DFT results

At the HSE06 hybrid DFT level, a Sn substitutional on Sb in BiSb3Se6 (P21/m, monoclinic) (site 2e at 0.94 0.25 0.17) shows a transition level above valence band (0/-1) of 0.00 eV and a transition level below conduction band (0/-1) of 0.83 eV.